Simulation summary

* PtPdGe2 (Pmn21): PBEsol bulk elastic modulus 155 GPa
* Y6Pd4MgGa (I4/mmm): HISS bulk elastic modulus 72 GPa
* ordered In0.5Ga0.5Se (P-1): r²SCAN bulk elastic modulus 18 GPa
* ordered Ta1.5Nb1.5Pt (R32): PET-OMAD-S (machine-learned potential) bulk elastic modulus 212 GPa
* ZrTa2Al4 (I4/mmm): EAM (force field) bulk elastic modulus 119 GPa
* Zr3ScFeCo3 (C2/c): MACE-MPA-0 (machine-learned potential) bulk elastic modulus 126 GPa
* In6P4SbAs (C222): PBEsol bulk elastic modulus 59 GPa
* Ba8AuN2 (C2/m): HSEsol bulk elastic modulus 8 GPa
* Hf4O (Fdd2): MACE-MPA-0 (machine-learned potential) bulk elastic modulus 155 GPa
* Pt5S4 (P21/c): PET-MAD-S 1.6 (machine-learned potential) bulk elastic modulus 153 GPa
* Ti4AuC2As (P-6m2): PBEsol bulk elastic modulus 177 GPa
* Ta3Mo3CN5 (P2): PET-OMAD-S (machine-learned potential) bulk elastic modulus 331 GPa
* ZnTa2O6 (C2/m): PET-OMat-S (machine-learned potential) bulk elastic modulus 113 GPa
* Y2ScAg3S6 (P31m): r²SCAN bulk elastic modulus 68 GPa
* Zr2PdSi2 (Immm): PBEsol bulk elastic modulus 165 GPa
* La4Y2C3Se3 (C2/m): PET-OMat-S (machine-learned potential) bulk elastic modulus 79 GPa
* Al3In3P2As3Sb (Pmm2): PET-OMAD-S (machine-learned potential) bulk elastic modulus 61 GPa
* Hf2NiGe2 (C2/m): MACE-MPA-0 (machine-learned potential) bulk elastic modulus 149 GPa
* RbCaF3 (P4/mbm): PBEsol bulk elastic modulus 50 GPa [lab value: RbCaF3 (perovskite, Pm-3m): bulk modulus = 50.33 GPa (298 K, adiabatic, ultrasonic pulse)]
* In6TeS2Se3 (P3m1): rVV10 bulk elastic modulus 29 GPa
* VMoAs4 (Cm): PET-OMat-S (machine-learned potential) bulk elastic modulus 118 GPa
* TiCo2NiSi2 (Pmn21): MACE-MPA-0 (machine-learned potential) bulk elastic modulus 182 GPa
* LiNi2Cu9 (P-3m1): SevenNet-l3i5 (machine-learned potential) bulk elastic modulus 134 GPa
* ordered Rb0.5K0.5ClF6 (R-3): PET-MAD-S 1.6 (machine-learned potential) bulk elastic modulus 20 GPa
* CuNi3V4O14 (P1): PBEsol (remark: doubtful) bulk elastic modulus 96 GPa
* Na2PdH6 (Fm-3m): PBEsol bulk elastic modulus 24 GPa
* ordered Ru2PdNiSi3.5Ge0.5 (Cm): PET-OMat-S (machine-learned potential) bulk elastic modulus 170 GPa
* ScTiCo4Ga6 (Amm2): r²SCAN bulk elastic modulus 130 GPa
* TaW2Mo (P4mm): PBEsol bulk elastic modulus 284 GPa
* Y3ScAl4O12 (Pm): PBEsol bulk elastic modulus 207 GPa
* NbWGe4 (C2/m): MACE-MPA-0 (machine-learned potential) bulk elastic modulus 158 GPa
* GaSnBi (Cm): PBEsol (remark: doubtful: the k-mesh, or the interpolation on it, may be too coarse) bulk elastic modulus 55 GPa